DFT results

* rutile TiO2 with 1 Zr for Ti in 16 formula units, stress-free, space group Fmmm, the ideal rutile cell's axes a ≤ b: r2SCAN+rVV10 (remark: not checked against measurements; its symmetry isn't settled) a-axis length 4.600 angstrom, b-axis lattice constant 4.600 angstrom, lattice parameter c 2.972 angstrom, V/f.u. 31.44 Å^3, maximum lattice angle deviation from 90° 0.1 deg